Computed values

| compound | space group | method | result |
|---|---|---|---|
| BaSr2GeO | P4/mmm | r2SCAN+rVV10 | states at the Fermi level per eV per atom of its element (Ba 5d) 0.013; states at the Fermi level per eV per atom of its element (Sr 4d) 0.015; states at the Fermi level per eV per atom of its element (Ge 4s) 0.001; states at the Fermi level per eV per atom of its element (Ge 4p) 0.024; states at the Fermi level per eV per atom of its element (O 2p) 0.00 |
| Bi2 Fe1 Hf4 | I4/mcm | r²SCAN | states at the Fermi level per eV per atom of its element (Hf 5d) 0.72; states at the Fermi level per eV per atom of its element (Fe 3d) 0.84; states at the Fermi level per eV per atom of its element (Bi 6s) 0.007; states at the Fermi level per eV per atom of its element (Bi 6p) 0.076 |
| Ag1 Ca1 Tl1 | P-6m2 | r²SCAN | states at the Fermi level per eV per atom of its element (Ca 3d) 0.40; states at the Fermi level per eV per atom of its element (Ag 4d) 0.047; states at the Fermi level per eV per atom of its element (Tl 6s) 0.032; states at the Fermi level per eV per atom of its element (Tl 6p) 0.77 |
| MnAl2 | Cmcm | r²SCAN | states at the Fermi level per eV per atom of its element (Mn 3d) 0.62; states at the Fermi level per eV per atom of its element (Al 3p) 0.15 |
| Al3 Ga2 Pt1 Sc3 | P-62m | r²SCAN | states at the Fermi level per eV per atom of its element (Sc 3d) 0.48; states at the Fermi level per eV per atom of its element (Pt 5d) 0.073; states at the Fermi level per eV per atom of its element (Ga 4s) 0.008; states at the Fermi level per eV per atom of its element (Ga 4p) 0.083; states at the Fermi level per eV per atom of its element (Al 3p) 0.11 |
| Nb4 Rh1 Ti4 | I4/mmm | r²SCAN | states at the Fermi level per eV per atom of its element (Ti 3d) 1.47; states at the Fermi level per eV per atom of its element (Nb 4d) 1.26; states at the Fermi level per eV per atom of its element (Rh 4d) 0.40 |
| Cu4ZnGe | Cmcm | r²SCAN | states at the Fermi level per eV per atom of its element (Cu 3d) 0.11; states at the Fermi level per eV per atom of its element (Zn 3d) 0.008; states at the Fermi level per eV per atom of its element (Ge 4s) 0.060; states at the Fermi level per eV per atom of its element (Ge 4p) 0.63 |
| In1 Se1 Te2 Y4 | P2/m | r2SCAN+rVV10 | states at the Fermi level per eV per atom of its element (Y 4d) 0.64; states at the Fermi level per eV per atom of its element (In 5s) 0.004; states at the Fermi level per eV per atom of its element (In 5p) 0.39; states at the Fermi level per eV per atom of its element (Te 5s) 0.004; states at the Fermi level per eV per atom of its element (Te 5p) 0.082; states at the Fermi level per eV per atom of its element (Se 4p) 0.048 |
| Zr2Pd9Bi | P4/mmm | r²SCAN | states at the Fermi level per eV per atom of its element (Zr 4d) 0.33; states at the Fermi level per eV per atom of its element (Pd 4d) 0.17; states at the Fermi level per eV per atom of its element (Bi 6s) 0.020; states at the Fermi level per eV per atom of its element (Bi 6p) 1.08 |
| Ir1 Ni6 Zn2 | C2/m | r²SCAN | states at the Fermi level per eV per atom of its element (Ni 3d) 1.02; states at the Fermi level per eV per atom of its element (Ir 5d) 1.03; states at the Fermi level per eV per atom of its element (Zn 3d) 0.012 |
| Bi12 Ir4 Sn1 | Im-3 | r2SCAN+rVV10 | states at the Fermi level per eV per atom of its element (Ir 5d) 0.24; states at the Fermi level per eV per atom of its element (Sn 5s) 0.045; states at the Fermi level per eV per atom of its element (Sn 5p) 1.14; states at the Fermi level per eV per atom of its element (Bi 6s) 0.036; states at the Fermi level per eV per atom of its element (Bi 6p) 0.21 |
| Y8CN3S3 | R-3m | r²SCAN | states at the Fermi level per eV per atom of its element (Y 4d) 0.54; states at the Fermi level per eV per atom of its element (C 2p) 0.037; states at the Fermi level per eV per atom of its element (N 2p) 0.056; states at the Fermi level per eV per atom of its element (S 3p) 0.058 |